Within PBEsol with spin-orbit coupling, an ordered monolayer of NbOI2-type NbOClBr with alternating Cl and Br bridges whose metals pair up across Cl (after relaxation of an initially polar structure) (remark: not checked against measurements) is found to have a valence band maximum relative to the vacuum above (at 0.67 of the way from X to S) of -5.879 eV and a CBM energy at the Y point referenced to the top-surface vacuum level of -5.100 eV.
a bilayer of GaSe-type Ga2SSe (S-Ga-Ga-Se from the bottom) on SnS2 in AbC AccA stacking (sites labeled bottom to top, uppercase for anions and lowercase for cations, strained to the same lattice parameter) was studied in r2SCAN+rVV10 (remark: not checked against measurements), where its valence band maximum with respect to the top-side vacuum level, at 0.21 of the Γ→K distance equals -6.086 eV, its VBM weight on layer 1 from the bottom equals 8 %, its VBM weight on layer 2 from the bottom equals 92 %, its E_CBM(M) − E_vac (top side) equals -4.924 eV, its CBM weight on layer 1 from the bottom equals 98 % and its CBM weight on layer 2 from the bottom equals 2 %.
Within r2SCAN+rVV10, 6-layer WSe2 in the AbA/BcB/AbA/BcB/CaC/BcB stacking order (stacking listed bottom to top, anions in uppercase) (remark: not checked against measurements) is found to have a VBM at Γ relative to the vacuum level above of -5.051 eV, a VBM weight on layer 1 from the bottom of 1 %, a VBM weight on layer 2 from the bottom of 7 %, a VBM weight on layer 3 from the bottom of 16 %, a VBM weight on layer 4 from the bottom of 33 % and a VBM weight on layer 5 from the bottom of 35 %.
Within r2SCAN meta-GGA, a CuInP2S6-type AgGaP2Se6 monolayer (after relaxation of an initially polar structure) (remark: not checked against measurements; it has no polar well) is found to have a VBM relative to the vacuum level above of -5.668 eV and a conduction band edge E_c relative to the vacuum level on the upper side of -4.398 eV.
a monolayer of HfOF2 isostructural with NbOI2 (after relaxation of an initially polar structure) was studied in r2SCAN+rVV10 (remark: not checked against measurements; it has no polar well; another form is lower than the polar one), where its VBM at Γ relative to the vacuum level above equals -7.061 eV and its Γ-point CB edge position vs. top vacuum level equals -2.861 eV.
a bilayer of GaSe-type Ga2SSe (S-Ga-Ga-Se from the bottom) in AbbA BccB stacking (stacking listed bottom to top, anions in uppercase) was studied in HSE06 on r2SCAN+rVV10 geometries (remark: not checked against measurements), where its VBM vs. upper vacuum level (at 0.16 of Γ→M) equals -6.020 eV, its VBM weight on layer 1 from the bottom equals 63 %, its VBM weight on layer 2 from the bottom equals 37 %, its E_CBM(M) − E_vac (top side) equals -3.433 eV, its CBM weight on layer 1 from the bottom equals 18 % and its CBM weight on layer 2 from the bottom equals 82 %.
Within rev-vdW-DF2 with spin-orbit coupling, antiparallel bilayer ZnCl2 (CdI2 structure) in AbC AcB stacking (stacking listed bottom to top, anions in uppercase) (remark: not checked against measurements) is found to have a VBM at Γ relative to the vacuum level above of -7.917 eV, a VBM weight on layer 1 from the bottom of 53 %, a VBM weight on layer 2 from the bottom of 47 %, a Γ-point CB edge position vs. top vacuum level of -3.679 eV, a CBM weight on layer 1 from the bottom of 50 % and a CBM weight on layer 2 from the bottom of 50 %.
Within r2SCAN+rVV10, an antiparallel bilayer of CdI2-type PbCl2 in AbC AcB stacking (sites lettered from the bottom, anions in capitals) (remark: not checked against measurements) is found to have a VBM energy at K with the top-side vacuum level set to zero of -7.585 eV, a VBM weight on layer 1 from the bottom of 2 %, a VBM weight on layer 2 from the bottom of 98 %, a Γ-point CB edge position vs. top vacuum level of -4.228 eV, a CBM weight on layer 1 from the bottom of 89 % and a CBM weight on layer 2 from the bottom of 11 %.
a bilayer of α-In2Se3-type Ga2Te3 (fourfold side down) in AbBcA CbBaC stacking (stacking listed bottom to top, anions in uppercase) was studied in r2SCAN+rVV10 (remark: not checked against measurements; rough, as the gap is nearly or fully closed; a layer's own planes slip at some shifts, so it may keep its form only by symmetry), where its VBM vs. upper vacuum level (at 0.30 of Γ→M) equals -5.380 eV, its VBM weight on layer 1 from the bottom equals 0.00 %, its VBM weight on layer 2 from the bottom equals 100 %, its E_CBM(M) − E_vac (top side) equals -5.384 eV, its CBM weight on layer 1 from the bottom equals 94 % and its CBM weight on layer 2 from the bottom equals 6 %.
the bilayer with ZrS2 below and SnSSe above, AbC AcB stacking, SnSSe layered Se-Sn-S from the bottom (sites labeled bottom to top, uppercase for anions and lowercase for cations, strained to the same lattice parameter) was studied in DFT-LDA (remark: not checked against measurements), where its VBM relative to the vacuum level above equals -6.286 eV and its conduction band edge E_c relative to the vacuum level on the upper side equals -5.677 eV.
Within HSE06 on r2SCAN+rVV10 geometries, a 5-layer stack of InSe in AbbA BccB CaaC AbbA CaaC stacking (stacking listed bottom to top, anions in uppercase) (remark: not checked against measurements) is found to have a VBM vs. upper vacuum level (at 0.09 of Γ→M) of -5.878 eV, a VBM weight on layer 1 from the bottom of 10 %, a VBM weight on layer 2 from the bottom of 25 %, a VBM weight on layer 3 from the bottom of 32 %, a VBM weight on layer 4 from the bottom of 24 % and a VBM weight on layer 5 from the bottom of 9 %.
the AbbA CaB-stacked SnSSe/GaSe heterobilayer with SnSSe on top, ordered S-Sn-Se from the bottom (sites labeled bottom to top, uppercase for anions and lowercase for cations, strained to the same lattice parameter) was studied in optB86b-vdW (remark: not checked against measurements), where its VBM relative to the vacuum level above equals -5.634 eV and its conduction band edge E_c relative to the vacuum level on the upper side equals -5.310 eV.
a parallel bilayer of GaSe-type AlS on PtS2 in AbC AbbA stacking (sites labeled bottom to top, uppercase for anions and lowercase for cations, strained to the same lattice parameter) was studied in HSE06 on r2SCAN+rVV10 geometries (remark: not checked against measurements), where its valence band maximum with respect to the top-side vacuum level, at 0.27 of the Γ→K distance equals -6.495 eV, its VBM weight on layer 1 from the bottom equals 51 %, its VBM weight on layer 2 from the bottom equals 49 %, its E_CBM − E_vac(top) at 0.46 of the way from Γ to M equals -4.201 eV, its CBM weight on layer 1 from the bottom equals 98 % and its CBM weight on layer 2 from the bottom equals 2 %.
Within r2SCAN+rVV10, 6L MoS2 with layer sequence AbA–BcB–AbA–CaC–AbA–BcB (bottom to top) (stacking listed bottom to top, anions in uppercase) (remark: not checked against measurements) is found to have a VBM at Γ relative to the vacuum level above of -5.555 eV, a VBM weight on layer 1 from the bottom of 7 %, a VBM weight on layer 2 from the bottom of 32 %, a VBM weight on layer 3 from the bottom of 32 %, a VBM weight on layer 4 from the bottom of 18 % and a VBM weight on layer 5 from the bottom of 9 %.
the bilayer with HfSe2 below and SnSSe above, AbC AcB stacking, SnSSe layered S-Sn-Se from the bottom (sites labeled bottom to top, uppercase for anions and lowercase for cations, strained to the same lattice parameter) was studied in r2SCAN+rVV10 (remark: not checked against measurements), where its VBM at Γ relative to the vacuum level above equals -5.598 eV, its VBM weight on layer 1 from the bottom equals 100 %, its VBM weight on layer 2 from the bottom equals 0.00 %, its E_CBM(M) − E_vac (top side) equals -5.102 eV, its CBM weight on layer 1 from the bottom equals 1 % and its CBM weight on layer 2 from the bottom equals 99 %.